Calculated properties

FeSi (space group Pm-3m), +1.5% biaxial strain in the (111) plane
functional: PET-MAD-S 1.6 (machine-learned potential)
volume: 10 Å³ per atom

rhombohedral SbInF6 (space group R-3, no. 148), -1.5% equibiaxial strain in (0001)
functional: r2SCAN
remark: doubtful
hole mass (harmonic mean over directions): 1.758 m_e

rhombohedral NiVF6 (space group R-3, no. 148)
functional: CHGNet 0.3.0 (machine-learned potential)
remark: not the ground state
volume: 13 Å³ per atom

tetragonal ordered Rb0.5K0.5P3 (space group I422, no. 97)
functional: MGGAC
calculated band gap: 1.8 eV

tetragonal Hf5Pt3 (space group P4/mmm, no. 123)
functional: r2SCAN
density: 16.16 g/cm³
mean distance to the nearest neighbour: 2.862 Å
lattice constant a: 3.288 Å
lattice constant c: 14.04 Å
mean distance from the Pt site to its 8 nearest neighbours: 2.867 Å

tetragonal AlFeNi2C (space group P4/mmm, no. 123)
functional: optB86b-vdW
calculated band gap: 0.0 eV

triclinic Cr3As2O8 (space group P-1, no. 2), at the lattice parameters of Cu3As2O8
functional: HSE06
calculated band gap: 2.8 eV

InGaAl5As7 (space group R3m)
functional: PBEsol
remark: without LO-TO splitting
highest zone-center phonon frequency: 380 cm⁻¹

TiRh (space group P4/mmm), +2% biaxial strain in the (001) plane
functional: r2SCAN-L
remark: doubtful
energy relative to the unstrained cell: 5.538 meV/atom

HfSn4Se10 (space group P-3m1), -1.5% biaxial strain in the (0001) plane
functional: r2SCAN+D3(BJ)
hole mass (harmonic mean over directions): 0.304 m_e
energy relative to the unstrained cell: 5.323 meV/atom
mean in-plane stress, positive in tension: -2.179 GPa

triclinic CuPtF6 (space group P-1, no. 2)
functional: HSE06
calculated band gap: 3.5 eV

monoclinic Ti4Ge2SnPb (space group P2/m, no. 10)
functional: LDA
density of states within about 0.2 eV of the Fermi level: 0.641 states/eV per atom